gas-phase reaction Fe(CO)4(NH3) → Fe(CO)4 + NH3 by ωB97M-V//PBE0-D3(BJ) (remark: this method missed its lab check; unsure, as CCSD(T) disagrees; a ground state's spin is unsure) => bond dissociation enthalpy at 298 K 88.7 kJ/mol, Gibbs energy of reaction at 298 K and 1 bar 37 kJ/mol, Gibbs energy of reaction at 500 K and 1 bar 2 kJ/mol, Gibbs energy of reaction at 700 K and 1 bar -32 kJ/mol
the gas-phase reaction BMe3(OMe2) → BMe3 + Me2O by CCSD(T)//PBE0-D3(BJ) => bond dissociation enthalpy at 298 K 26.1 kJ/mol